Computed values

| compound | space group | theory | hole effective mass m$_h$* in the (001) plane [mₑ] | hole effective mass along the c axis [mₑ] |
|---|---|---|---|---|
| RbK3Na2Bi2 | P3m1 | r2SCAN+rVV10 | 1.4 | 5.8 |